Computed values

With ωB97M-V/SMD//B3LYP-D4, we obtain for the transition state in the aqueous oxidation of the Si-Si bond of Si(SiH3)3-SiH3 (a cluster model of silicon) by H2SO5 (3 further explicit waters, etchant at 1 mol/L, its parts already together, one-step oxidation; at this point: 2 Si-O bonds form, Si-Si breaks, O-O breaks and 2 H transfers) a Si-Si Wiberg bond order (bond to the leaving group) of 0.75, an intrinsic atomic orbital charge on the central Si of -0.20 e, an intrinsic atomic orbital charge on the leaving Si of 0.62 e and a Si-O Wiberg bond order (forming bond) of 0.14. With ωB97M-V/SMD//B3LYP-D4, we obtain for the first intermediate in the aqueous cleavage of the Si-Si bond of SiH2-SiH2 in the ring SiH2(SiH2)5 (a cluster model of amorphous silicon) by HF2⁻ (3 further explicit waters, etchant at 1 mol/L, associative path; at this point: adduct) a Si-Si Wiberg bond order (bond to the leaving group) of 0.80, an intrinsic atomic orbital charge on the central Si of 0.53 e, an intrinsic atomic orbital charge on the leaving Si of 0.05 e and a Si-F Wiberg bond order (new bond) of 0.28. With ωB97M-V/SMD//B3LYP-D4, we obtain for the second transition state in the aqueous oxidation of the Si-Si bond of SiH2-Si on an edge of a ten-atom cage cut from silicon and capped with H, as on a (100) face (a cluster model of silicon) by peracetic acid with HF (3 further explicit waters, etchant at 1 mol/L, its parts already together, multistep oxidation; at this point: Si-O forms, Si-Si breaks and O-O breaks) a Si-Si Wiberg bond order (bond to the leaving group) of 0.77, an intrinsic atomic orbital charge on the central Si of 0.59 e and an intrinsic atomic orbital charge on the leaving Si of 0.01 e. Calculations on the aqueous-phase intermediate of the oxidation of SiH(SiH3)2-SiH3, a silicon cluster model, at its Si-Si bond by the HO2⁻ anion (1 further explicit water, etchant at 1 mol/L, multistep oxidation; at this point: with the bond whole) with ωB97M-V/SMD//B3LYP-D4 yield a Si-Si Wiberg bond order (bond to the leaving group) of 0.89, an intrinsic atomic orbital charge on the central Si of -0.04 e and an intrinsic atomic orbital charge on the leaving Si of 0.57 e. With ωB97M-V/SMD//B3LYP-D4, we obtain for the first intermediate in the aqueous cleavage of the Si-Si bond of SiHF2-SiH3 (a cluster model of silicon) by HF2⁻ with NH4⁺ (3 further explicit waters, etchant at 1 mol/L, its parts already together, associative path; at this point: adduct) a Si-Si Wiberg bond order (bond to the leaving group) of 0.92, an intrinsic atomic orbital charge on the central Si of 1.34 e and an intrinsic atomic orbital charge on the leaving Si of 0.28 e. Calculations on the second intermediate (Int2) in aqueous HF2⁻ cleavage of the Si-Si bond in the SiF3-SiH2F silicon cluster model (3 further explicit waters, etchant at 1 mol/L, associative path; at this point: adduct) with ωB97M-V/SMD//B3LYP-D4 yield a Si-Si Wiberg bond order (bond to the leaving group) of 0.86, an intrinsic atomic orbital charge on the central Si of 1.68 e and an intrinsic atomic orbital charge on the leaving Si of 0.77 e. With ωB97M-V/SMD//B3LYP-D4, we obtain for the second transition state in the aqueous oxidation of the Si-Si bond of Si(SiH3)3-SiH3 (a cluster model of silicon) by H2O2 with NH3 (3 further explicit waters, etchant at 1 mol/L, its parts already together, multistep oxidation; at this point: Si-O forms, Si-Si breaks and O-O breaks) a Si-Si Wiberg bond order (bond to the leaving group) of 0.69, an intrinsic atomic orbital charge on the central Si of -0.20 e, an intrinsic atomic orbital charge on the leaving Si of 0.66 e and a Si-O Wiberg bond order (forming bond) of 0.16. With ωB97M-V/SMD//B3LYP-D4, we obtain for the third intermediate in the aqueous oxidation of the Si-Si bond of Si(SiH3)F2-SiH3 (a cluster model of silicon) by HO2⁻ (1 further explicit water, etchant at 1 mol/L, multistep oxidation; at this point: adduct) a Si-Si Wiberg bond order (bond to the leaving group) of 0.88, an intrinsic atomic orbital charge on the central Si of 1.19 e, an intrinsic atomic orbital charge on the leaving Si of 0.30 e and a Si-O Wiberg bond order (new bond) of 0.51. Calculations on the first intermediate in the aqueous cleavage of the Si-Si bond of SiH(SiH3)2-SiH3 (a cluster model of silicon) by OH⁻ (6 further explicit waters, etchant at 1 mol/L, associative path; at this point: adduct) with ωB97M-V/SMD//B3LYP-D4 yield a Si-Si Wiberg bond order (bond to the leaving group) of 0.69, an intrinsic atomic orbital charge on the central Si of 0.39 e, an intrinsic atomic orbital charge on the leaving Si of 0.11 e and a Si-O Wiberg bond order (new bond) of 0.39.